| Formula | Space group | System | Theory | Calculated lowest direct band-gap energy E_dir [eV] | experiment |
|---|---|---|---|---|---|
| monoclinic GaSCl | No. 11 | - | RS-DDH | 5.102 | - |
| monoclinic C₈H₈N₂O₂ | No. 15 | at a pressure of 3 GPa | HISS | 3.753 | - |
| 27H-carborundum | - | +1% [112̄0] uniaxial strain | DD-RSH-CAM | 4.259 | unstrained SiC (3C, F-43m): smallest direct gap = 6.0 eV (298 K) |
| fcc argon | No. 225 | at a pressure of 6 GPa | SCAN | 10.23 | Ar (solid, Fm-3m) at ambient pressure: band gap = 14.17 eV (Wannier exciton series limit, exciton absorption spectra) |